At the PBEsol on r2SCAN geometries level, interstitial H (3.1 Å into the electrode from the electrode's outer plane; nearest its centre are H at 0.0 Å, Ti at 1.7 Å and Ti at 1.7 Å) in a stack of TiN(001)/monoclinic HfO₂(010)/TiN(001) capacitor (remark: atoms' shifts narrowly missed their lab check; one small model of the interface; the stack has a lower, rebuilt form) shows a defect-induced Ti 2p core-level binding-energy shift without final-state effects, for an individual atom 3.5 Å from the defect centre of 0.02 eV.